formula, system, method, remark, nuclear quadrupole interaction constant C_Q(¹¹⁵In) [MHz], electric field gradient asymmetry parameter
low-density amorphous structure of InGaZnO₄ at 5.24 grams per cubic centimetre, "In atom (with a share of the trapped electrons; neighbours O at 2.12, 2.29 and 2.41 Å; nearest metal Ga at 3.07 Å; 4.04 Å from the defect) at interstitial H (charge -1; as a hydroxyl; nearest metals Ga at 2.4 Å, Zn at 2.5 Å, Ga at 3.1 Å, Ga at 3.6 Å and Zn at 3.6 Å)", LAK on r2SCAN geometries, "such values missed their lab check, which had only other elements; a learned potential made the glass; it may ionize in a larger cell; metals trap two of the electrons, and in HSE06 such forms are almost never as stable as charge +1; includes a lasting rearrangement of the glass", -302, 0.72
amorphous In-Ga-Zn-O (In:Ga:Zn = 2:1:1), "In atom (with a share of the trapped electrons; neighbours O at 2.11, 2.12 and 2.21 Å; nearest metal Zn at 2.66 Å; 4.05 Å from the defect) at interstitial H (charge -1; as a hydroxyl; nearest metals Zn at 2.5 Å, Zn at 2.6 Å, In at 2.6 Å, In at 2.8 Å and Ga at 2.8 Å)", HSE06 on r2SCAN geometries, "such values missed their lab check, which had only other elements; a learned potential made the glass; metals trap two of the electrons, and in HSE06 such forms are almost never as stable as charge +1; includes a lasting rearrangement of the glass; the sign means little, as η is near 1", 333, 0.93